Computed values

amorphous In-Ga-O with In:Ga = 1:5, Ga atom (neighbours O at 1.78, 1.85, 1.91 and 1.96 Å; nearest metal In at 3.10 Å; 1.64 Å from the defect) at an O vacancy (charge +2; the missing O was bonded to 3 Ga; nearest metals Ga at 1.6 Å, Ga at 2.4 Å, Ga at 3.1 Å, In at 3.3 Å and Ga at 3.6 Å); HSE06 ΔSCF on r²SCAN geometries (remark: not checked against measurements; a learned potential made the glass; includes a lasting rearrangement of the glass; without the cell's charged background, about 0.2 eV higher per unit of positive charge); Ga 2p BE shift vs. mean Ga BE of the defect-free film: 0.18 eV
non-crystalline In–Ga–Zn oxide with [In]:[Ga]:[Zn] = 3:2:1, Ga atom (neighbours O at 1.80, 1.82, 1.88 and 1.95 Å; nearest metal In at 2.98 Å; 2.46 Å from the defect) at interstitial H (charge +1; as a hydroxyl; nearest metals Ga at 2.5 Å, In at 2.6 Å, In at 2.7 Å, In at 2.8 Å and In at 2.8 Å); LAK ΔSCF on r²SCAN geometries (remark: not checked against measurements; a learned potential made the glass; without the cell's charged background, about 0.2 eV higher per unit of positive charge); Ga 2p BE shift vs. mean Ga BE of the defect-free film: 0.37 eV
amorphous Ga-Zn-O with Ga:Zn = 2:1, Ga atom (neighbours O at 1.81, 1.84, 1.87 and 1.89 Å; nearest metal Ga at 3.09 Å), defect-free, quenched sample 7; LAK ΔSCF on r²SCAN geometries (remark: not checked against measurements; a learned potential made the glass); Ga 2p BE shift vs. mean Ga BE of the defect-free film: 0.04 eV
amorphous Ga-Zn-O with Ga:Zn = 5:1, Ga atom (with a share of the trapped electrons; neighbours O at 1.86, 1.91 and 1.93 Å; nearest metal Ga at 2.54 Å; 3.04 Å from the defect) at interstitial H (charge -1; as a hydroxyl; nearest metals Ga at 2.3 Å, Ga at 2.3 Å, Zn at 3.0 Å, Ga at 3.0 Å and Ga at 3.1 Å); r²SCAN ΔSCF (remark: not checked against measurements; a learned potential made the glass; the structure isn't a minimum in HSE06; metals trap two of the electrons; without the cell's charged background, about 0.2 eV higher per unit of positive charge); Ga 2p BE shift vs. mean Ga BE of the defect-free film: -0.54 eV